According to PBEsol, the 8-formula-unit CaTiO3 perovskite supercell with 1 La substituted for Ca and 1 Sc for Ti (space group P1, single quasi-random configuration, relaxed stress-free cell, referred to pseudocubic axes a ≤ b ≤ c) (remark: not checked against measurements; the perovskite cell's tilts and polarity may come from its cation order; functionals disagree on how polar it is; the cell is polar, so this may be a frozen ferroelectric's response; includes local shifts around the defects) has an ionic contribution to the polarization based on formal charges of 7.4 μC/cm2.

At the r2SCAN+rVV10 level, perovskite-phase BaZrO3 with 1 zirconium substituted for barium and 1 barium vacancy for every 8 formula units (most stable configuration found, relaxed to zero stress, Pmm2, apc ≤ bpc ≤ cpc) (remark: not checked against measurements; the cell is polar, so this may be a frozen ferroelectric's response; includes local shifts around the defects) shows an ionic contribution to the polarization based on formal charges of 21.6 μC/cm2.